1. polar orthorhombic Hf0.5Zr0.5O2 with Ge substituting for 6.25% of the cations, coherent with the (001) plane of the polar phase at +3% biaxial strain, in its own most stable orientation, one SQS supercell (Hf15Zr15Ge2O64): r2SCAN+rVV10 (remark: the best-oriented polar phase is strongly distorted) effective coordination number of germanium 5.6, mean bond length at Ge sites 1.910 angstrom, effective coordination number of hafnium 5.9, mean bond length at Hf sites 2.101 angstrom, effective coordination number of zirconium 6.2, mean bond length at Zr sites 2.133 angstrom